First-principles data

When the reaction O-H* + MoOF4 → O-MoOF3* + HF at a full inhibitor layer of aniline (bound by aniline + OH* → C6H6N* + H2O; 4.5 per nm²) on a-Al2O3 (7.2 OH/nm²) (surface cell area 1.11 nm², p = 10 Pa) is calculated with transition-state theory on optB88-vdW//r2SCAN+rVV10 (remark: not checked against measurements; from a constrained structure, not a true saddle; one patch of a glass that a learned potential made; the slab has a lower form; the true top may be higher; with estimated vibrations), the log10(k/s⁻¹) from the adsorbed state at 400 °C is -3.7.
We ran transition-state theory on ωB97M-V//r2SCAN+rVV10 on the reaction O-[C3H9Si]* + Hf(NMe2)4 → O-Hf(NMe2)3* + [C3H9Si]NMe2 (Hf(NMe2)4 = tetrakis(dimethylamido)hafnium) at a full inhibitor layer of (dimethylamino)trimethylsilane (bound by SiMe3(NMe2) + H* → SiC3H9* + C2H7N; 3.0 per nm²) on hydroxylated monoclinic ZrO2(-111), with 4.5 bridging OH per nm² (1.33 nm² cell, gas at 10 Pa) (remark: not checked against measurements; from a constrained structure, not a true saddle; with estimated vibrations) and found that its log10(k/s⁻¹) from the adsorbed state at 250 °C is -32.2.
We ran transition-state theory on rev-vdW-DF2//r2SCAN+rVV10 on the reaction [C5H4N]* + Ru(PhEt)(Et-chd) → [C5H4N]Ru(PhEt)* + Et-chd (Ru(PhEt)(Et-chd) = (1-ethyl-1,4-cyclohexadiene)(ethylbenzene)ruthenium) at a full inhibitor layer of pyridine (bound by pyridine → C5H4N* + ½ H2; 4.5 per nm²), less one molecule per cell, on TiN (100), bare (surface cell area 1.78 nm², p = 10 Pa) (remark: not checked against measurements; from a constrained structure, not a true saddle; its electronic state is in doubt; with estimated vibrations) and found that its log10(k/s⁻¹) from the adsorbed state at 250 °C is -37.2.
When the reaction Hf(NMe2)4 → Hf(NMe2)3* + NMe2* (Hf(NMe2)4 = tetrakis(dimethylamido)hafnium) at a full inhibitor layer of iodoethane (bound by EtI → C2H5* + I*; 2.7 per nm²) on bare Cu(111) (1.48 nm² cell, gas at 10 Pa) is calculated with transition-state theory on optB88-vdW//r2SCAN+rVV10 (remark: not checked against measurements; an unconfirmed saddle; the inhibitors move aside, over an unknown barrier; with estimated vibrations), the log10(k/s⁻¹) from the adsorbed state at 250 °C is -6.5.
When the reaction Hf(NMe2)4 → HfC8H24N4(H)* (in which the surface's O-H bond parts, with what it took from the surface in brackets; Hf(NMe2)4 = tetrakis(dimethylamido)hafnium) at a full inhibitor layer of benzenethiol (bound by PhSH + OH* → C6H5S* + H2O; 4.2 per nm²), less one molecule per cell, on a-HfO2 (6.7 OH/nm²) (surface cell area 1.19 nm², p = 10 Pa) is calculated with transition-state theory on ωB97M-V//r2SCAN+rVV10 (remark: not checked against measurements; an unconfirmed saddle; one patch of a glass that a learned potential made; with estimated vibrations), the log10(k/s⁻¹) from the adsorbed state at 250 °C is 9.2.
We ran transition-state theory on rev-vdW-DF2//r2SCAN+rVV10 on the reaction [C4H9S]* + Hf(NMe2)4 → NMe2* + [C4H9S]Hf(NMe2)3 (Hf(NMe2)4 = tetrakis(dimethylamido)hafnium) at a full inhibitor layer of butanethiol (bound by BuSH → C4H9S* + ½ H2; 5.7 per nm²) on Ru(0001) (clean surface) (surface cell area 1.57 nm², p = 10 Pa) (remark: not checked against measurements; a surface atom is drawn up, over an unknown barrier; an inhibitor lifts off the surface, over an unknown barrier; from a constrained structure, not a true saddle; with estimated vibrations) and found that its log10(k/s⁻¹) from the adsorbed state at 250 °C is -43.7.
We ran transition-state theory on optB88-vdW//r2SCAN+rVV10 on the reaction Hf(NMe2)4 → Hf(NMe2)3* + NMe2* (Hf(NMe2)4 = tetrakis(dimethylamido)hafnium) at a full inhibitor layer of butanal (bound by butanal → C4H7O* + ½ H2; 4.0 per nm²) on W(110) (clean surface) (surface cell area 1.48 nm², p = 10 Pa) (remark: not checked against measurements; a higher saddle may lie on the way; the inhibitors move aside, over an unknown barrier; with estimated vibrations) and found that its log10(k/s⁻¹) from the adsorbed state at 250 °C is -24.7.
We ran transition-state theory on optB88-vdW//r2SCAN+rVV10 on the reaction O-H* + Mo(PhEt)2 → O-Mo(PhEt)(PhEt·H)* (Mo(PhEt)2 = bis(ethylbenzene)molybdenum) at a full inhibitor layer of bis(dimethylamino)dimethylsilane (bound by SiMe2(NMe2)2 + H* → SiC4H12N* + C2H7N; 2.1 per nm²) on a-SiO2 (4.1 OH/nm²) (surface cell area 1.45 nm², p = 10 Pa) (remark: not checked against measurements; one patch of a glass that a learned potential made; the slab has a lower form; with estimated vibrations) and found that its log10(k/s⁻¹) from the adsorbed state at 250 °C is -9.5.
When the reaction Ru(tmm)(CO)3 → Ru(tmm)(CO)2* + CO (Ru(tmm)(CO)3 = tricarbonyl(trimethylenemethane)ruthenium) on OH-covered wurtzite CoO(0001) (5.7 bridging OH/nm²) as a model for the native oxide on Co (surface cell area 1.40 nm², p = 10 Pa) is calculated with transition-state theory on rev-vdW-DF2//r2SCAN+rVV10 (remark: this method missed its lab check on sticking probabilities; a lower path may exist; this method nearly closes the oxide's gap), the log10(k/s⁻¹) from the adsorbed state at 250 °C is -0.1.
When the reaction RuO4 → RuO4* (in which the surface's Si-N bond parts) at a full inhibitor layer of butylamine (bound by BuNH2 → C4H11N*; 1.7 per nm²) on a-Si3N4 surface bearing 4.3 NH2 groups and 4.3 NH groups per nm² (surface cell area 1.16 nm², p = 10 Pa) is calculated with transition-state theory on optB88-vdW//r2SCAN+rVV10 (remark: not checked against measurements; from a constrained structure, not a true saddle; its edge-sharing tetrahedra may be unusually reactive; one patch of a glass that a learned potential made; the adsorbed precursor is ionized, so this holds only at about one per cell; the slab has a lower form; with estimated vibrations), the log10(k/s⁻¹) from the adsorbed state at 250 °C is -29.8.
When the reaction aniline → NHPh* + H* (by N-H scission) on amorphous Ta2O5 with 4.7 OH per nm² (1.27 nm² cell, gas at 10 Pa) is calculated with transition-state theory on rev-vdW-DF2//r2SCAN+rVV10 (remark: this method missed its lab check on sticking probabilities; one patch of a glass that a learned potential made; the slab has a lower form; with estimated vibrations), the log10(k/s⁻¹) from the adsorbed state at 250 °C is 0.6.
We ran transition-state theory on optB88-vdW//r2SCAN+rVV10 on the reaction MoCp2H2 → MoH(C5H5)2* + H* (MoCp2H2 = bis(cyclopentadienyl)dihydridomolybdenum) at a full inhibitor layer of acetylacetone (enol) (bound by Hacac → C5H7O2* + ½ H2; 3.3 per nm²) on Mo(110) (clean surface) (surface cell area 1.54 nm², p = 10 Pa) (remark: not checked against measurements; a structure isn't fully relaxed; from a constrained structure, not a true saddle; the top may be a constrained point on the way into the layer; with estimated vibrations) and found that its log10(k/s⁻¹) from the adsorbed state at 250 °C is -43.2.
We ran transition-state theory on optB88-vdW//r2SCAN+rVV10 on the reaction MoOCl3* + H2 → MoHCl3(OH)* on AlN(0001) with every outermost Al atom capped by NH2 or NH3 in a 3:1 ratio, after MoOCl4 reacts at N-H* to give N-MoOCl3* and HCl (surface cell area 1.00 nm², p = 10 Pa) (remark: not checked against measurements; the polar slab has an unscreened field; the precursor's own reaction is doubtful; the reference surface relaxed to a lower form; with estimated vibrations) and found that its log10(k/s⁻¹) from the adsorbed state at 250 °C is -9.4.
When the reaction [C6H6N]* + Hf(NMe2)4 → NMe2* + [C6H6N]Hf(NMe2)3 (Hf(NMe2)4 = tetrakis(dimethylamido)hafnium) at a full inhibitor layer of aniline (bound by aniline + OH* → C6H6N* + H2O; 2.7 per nm²) on amorphous MoO3 with 4.1 OH per nm² (a model of molybdenum's native oxide) (1.46 nm² cell, gas at 10 Pa) is calculated with transition-state theory on optB88-vdW//r2SCAN+rVV10 (remark: not checked against measurements; a structure isn't fully relaxed; an inhibitor lifts off the surface, over an unknown barrier; from a constrained structure, not a true saddle; its electronic state is in doubt; one patch of a glass that a learned potential made; with estimated vibrations), the log10(k/s⁻¹) from the adsorbed state at 250 °C is 4.3.
When the reaction O-[C3H9Si]* + HfCl4 → O-HfCl3* + [C3H9Si]Cl at a full inhibitor layer of (dimethylamino)trimethylsilane (bound by SiMe3(NMe2) + H* → SiC3H9* + C2H7N; 2.5 per nm²) on disordered RuO2 layer on Ru(0001), with 3.8 OH per nm² (a model of ruthenium's native oxide) (1.57 nm² cell, gas at 10 Pa) is calculated with transition-state theory on optB88-vdW//r2SCAN+rVV10 (remark: not checked against measurements; its electronic state is in doubt; one patch of a glass that a learned potential made; with estimated vibrations), the log10(k/s⁻¹) from the adsorbed state at 250 °C is -14.2.
We ran transition-state theory on rev-vdW-DF2//r2SCAN+rVV10 on the reaction Ru(tmm)(CO)3 → Ru(tmm)(CO)2* + CO (Ru(tmm)(CO)3 = tricarbonyl(trimethylenemethane)ruthenium) at a full inhibitor layer of acetic acid (bound by AcOH + OH* → C2H3O2* + H2O; 5.6 per nm²), less one molecule per cell, on Cu2O(100) with a bridging OH density of 5.6 nm⁻², as a model of the native oxide on Cu (surface cell area 1.43 nm², p = 10 Pa) (remark: not checked against measurements; with estimated vibrations) and found that its log10(k/s⁻¹) from the adsorbed state at 250 °C is -12.4.